DFT results

## Fe2SrS6 (P-31m)
hybrid DFT (HSE06) results
remark: doubtful: it includes the strain energy of another functional's geometry
E_form: -0.17 eV/atom

## ScPt5Sb (P4/mmm)
DFT-LDA results
remark: doubtful: it includes the strain energy of another functional's geometry
E_form: -0.69 eV/atom

## C4H4N6S5 (P21/c)
DFT-LDA results
remark: doubtful: it includes the strain energy of another functional's geometry
E_form: -0.07 eV/atom

## Au4Ti (Pnma)
DFT (r2SCAN) results
E_form: -0.31 eV/atom

## ZrGeSi2O8 (P3)
DFT (r2SCAN) results
E_form: -2.79 eV/atom

## V3In (P4/mmm)
RPA@r2SCAN results
E_form: -0.02 eV/atom

## CSi5 (C222)
DFT (r2SCAN) results
E_form: 0.18 eV/atom

## Al4P3Bi (I-42m)
SOGGA11 results
E_form: -0.54 eV/atom